First-principles data

Crystal & System & Functional & Largest principal self-force constant with all other atoms frozen [eV/Å²] & Intermediate principal value of the onsite force-constant tensor Φ$_{ii}$ (all other atoms clamped) [eV/Å²] & Self-force constant along the softest principal axis with the rest of the lattice frozen [eV/Å²] \\
\hline
CdTe & chlorine-for-tellurium substitution adjacent to a phosphorus-for-tellurium substitution (Cl$_{\mathrm{Te}}$–P$_{\mathrm{Te}}$), charge 0, Cs symmetry, atom: the defect's P, with 4 Cd as neighbours & r2SCAN & 10.7 & 9.65 & 7.97 \\
cubic diamond (C) & substitutional aluminum adjacent to substitutional boron (Al$_{\mathrm{C}}$–B$_{\mathrm{C}}$), charge +1, nearly C3v symmetry, atom: the defect's B, with 3 C and 1 Al as neighbours & r2SCAN & 42.3 & 41.4 & 31.4 \\